DFT results

harmonic transition-state theory on r2SCAN+rVV10//rev-vdW-DF2 predicts that Cl loss from SiCl3N(CH3)2* to give SiCl2N(CH3)2* and Cl* on the Si-terminated (210) facet of TiSi (axis convention b < c < a) (remark: the same calculation in rev-vdW-DF2 missed its lab check on barriers) has a log10 of the forward rate constant in s⁻¹ (200 °C) of 7.4, a log10 of the forward rate constant in s⁻¹ (300 °C) of 8.0, a log10 of the forward rate constant in s⁻¹ (400 °C) of 8.5, a log10 of the backward rate constant in s⁻¹ (300 °C, per site at unit coverages) of -3.0 and a log10 of the reaction probability per collision from the gas (300 °C) of -1.9.

harmonic transition-state theory on optB88-vdW//rev-vdW-DF2 predicts that the reaction AlH(Cp)* → Al(Cp)* + H* on Al/Co-terminated CoAl(110) (remark: the same calculation in rev-vdW-DF2 missed its lab check on barriers) has a log10 of the forward rate constant in s⁻¹ (200 °C) of 12.8, a log10 of the forward rate constant in s⁻¹ (300 °C) of 12.8, a log10 of the forward rate constant in s⁻¹ (400 °C) of 12.9 and a log10 of the backward rate constant in s⁻¹ (300 °C, per site at unit coverages) of 6.5.